Calculated properties

AsS in No. 225 | MACE-MPA-0 (machine-learned potential) (remark: doubtful: it includes the strain energy of another functional's geometry) | energy relative to the C2/c structure 341.5 meV/atom
Mg₂Al in No. 63 | revTPSS | energy relative to the C2/c structure 1.23 meV/atom